| Formula | Theory | Remark | Result | measured |
|---|---|---|---|---|
| ZnF2 (100)/ZrS3 (001) interface | r2SCAN+rVV10 with HSE06 band edges | - | E_v(film) - E_v(substrate) -3.37 eV; E_c(film) - E_c(substrate) 0.816 eV | - |
| LaOF (101) on a rhombohedral InSe (0001) substrate | r2SCAN+rVV10 | - | ideal work of separation 0.378 J/m²; closest atomic contact across the interface 3.38 Å; interface dipole barrier 0.147 eV | - |
| Rh (100)/InP (100) | r2SCAN+rVV10 with HSE06 band edges | this method failed a lab check: a barrier's change between two metals on one substrate | n-type Schottky barrier 0.322 eV; p-type Schottky barrier 1.06 eV | Rh on InP: Schottky barrier for holes 0.82 eV ((100) face, p-type, in hydrogen atmosphere) |
| BeF2 (10-10) on a hexagonal GaN (10-10) substrate | r2SCAN+rVV10 | - | ideal work of separation 1.68 J/m²; closest atomic contact across the interface 1.73 Å; interface dipole barrier 1.51 eV | - |